Computed values

zero-bias MIM junction of FE Hf$_{0.5}$Zr$_{0.5}$O$_{2}$(111) (Pca2_1) with Ru(0001) on both sides, 6 cation planes thick, ordered alloy, at +1% biaxial strain, hcp Ru strained to fit the film, abrupt single-domain model, polarization counted from cubic fluorite | PBEsol on r2SCAN+rVV10 geometries (remark: not checked against measurements) | E$_{z}$ in the film (+z along the out-of-plane polarization) 1.2 MV/cm
a shorted capacitor of tetragonal (P4mm) PbTiO3 (001) between Pd(001) electrodes, 17 cation planes thick, ending in TiO2, fcc Pd strained to fit the film, abrupt single-domain model | PBEsol on r2SCAN+rVV10 geometries (remark: not checked against measurements; carriers spilled into the film in r2SCAN+rVV10, so barriers and fields reflect a pinned band edge, not the interface) | E$_{z}$ in the film (+z along the out-of-plane polarization) -3.1 MV/cm
short-circuited ZrN(111)/Al$_{0.75}$Sc$_{0.25}$N(0001)/ZrN(111) capacitor with a wurtzite film and N-terminated electrodes, 8 cation planes thick, ordered alloy with zigzag chains of the rarer cation, rock-salt ZrN strained to fit the film, single domain | LDA on r2SCAN+rVV10 geometries (remark: not checked against measurements; an electrode reconstructed; an interface reacted) | E$_{z}$ in the film (+z along the out-of-plane polarization) -2.8 MV/cm
wurtzite Al$_{0.75}$Sc$_{0.25}$N(0001) thin-film capacitor with its top and bottom Cr(111) electrodes shorted together, 8 cation planes thick, ordered alloy with zigzag chains of the rarer cation, bcc Cr strained to fit the film, abrupt single-domain model | r2SCAN+rVV10 (remark: not checked against measurements; the electrode is strained by up to 7.1%; an electrode reconstructed; sensitive to spin) | E$_{z}$ in the film (+z along the out-of-plane polarization) 0.4 MV/cm
TiN/o-Hf$_{0.5}$Zr$_{0.5}$O$_{2}$/TiN stack in short circuit ((001)-oriented Pca2_1 film, Ti-terminated (111) electrodes), 8 cation planes thick, ordered alloy, rock-salt TiN strained to fit the film, abrupt single-domain model, polarization counted from cubic fluorite, with 1/6 O added for each outermost cation at its top interface, polarized away from the top interface | TASK on r2SCAN+rVV10 geometries (remark: not checked against measurements; the film became distorted at an interface) | E$_{z}$ in the film (+z along the out-of-plane polarization) -2.1 MV/cm
a shorted capacitor of polar (Pca21) HfO2 (111) between N-ended MoN(0001) electrodes, 6 cation planes thick, NiAs-type MoN strained to fit the film, abrupt single-domain model, polarization counted from cubic fluorite | TASK on r2SCAN+rVV10 geometries (remark: not checked against measurements; the electrode is strained by up to 5.9%; an electrode reconstructed) | E$_{z}$ in the film (+z along the out-of-plane polarization) -1.9 MV/cm
short-circuited Ir(001)/PbTiO$_{3}$(001)/Ir(001) capacitor with a tetragonal P4mm film, 17 cation planes thick, ending in TiO2, fcc Ir strained to fit the film, abrupt single-domain model | PBEsol on r2SCAN+rVV10 geometries (remark: not checked against measurements; carriers spilled into the film in r2SCAN+rVV10, so barriers and fields reflect a pinned band edge, not the interface) | E$_{z}$ in the film (+z along the out-of-plane polarization) -2.2 MV/cm
wurtzite Al$_{0.67}$Sc$_{0.33}$N(0001) thin-film capacitor with its top and bottom Pd(111) electrodes shorted together, 8 cation planes thick, ordered alloy with zigzag chains of the rarer cation, fcc Pd strained to fit the film, abrupt single-domain model | PBEsol on r2SCAN+rVV10 geometries (remark: not checked against measurements) | E$_{z}$ in the film (+z along the out-of-plane polarization) -1.4 MV/cm
a shorted capacitor of tetragonal (P42/nmc) Hf0.5Zr0.5O2 (100) between W(110) electrodes, 8 cation planes thick, ordered alloy, clamped to the polar phase's lattice, pseudocubic indices, fourfold axis in the plane along the polar phase's long axis, bcc W strained to fit the film, abrupt single-domain model | RPBE on r2SCAN+rVV10 geometries (remark: not checked against measurements) | magnitude of the film's internal electric field along the surface normal 0.1 MV/cm
a shorted capacitor of wurtzite Al0.67Sc0.33N (0001) between C-ended TiC(111) electrodes, 8 cation planes thick, ordered alloy with zigzag chains of the rarer cation, rock-salt TiC strained to fit the film, single domain | self-consistent HSE06 on r2SCAN+rVV10 geometries (remark: not checked against measurements; the electrode is strained by up to 7.1%; an electrode reconstructed; an interface reacted; a band edge is near the Fermi level in r2SCAN+rVV10, so carriers may spill into the film; a hybrid is unreliable in the metal) | E$_{z}$ in the film (+z along the out-of-plane polarization) -10.1 MV/cm
wurtzite AlN(0001) thin-film capacitor with its top and bottom Au(111) electrodes shorted together, 8 cation planes thick, fcc Au strained to fit the film, abrupt single-domain model | TASK on r2SCAN+rVV10 geometries (remark: not checked against measurements; the electrode is strained by up to 6.6%) | E$_{z}$ in the film (+z along the out-of-plane polarization) -6.7 MV/cm
a shorted capacitor of wurtzite GaN (0001) between Hf-ended HfN(111) electrodes, 8 cation planes thick, rock-salt HfN strained to fit the film, single domain | LDA on r2SCAN+rVV10 geometries (remark: not checked against measurements; an interface reacted; a band edge is near the Fermi level in r2SCAN+rVV10, so carriers may spill into the film) | E$_{z}$ in the film (+z along the out-of-plane polarization) -6.3 MV/cm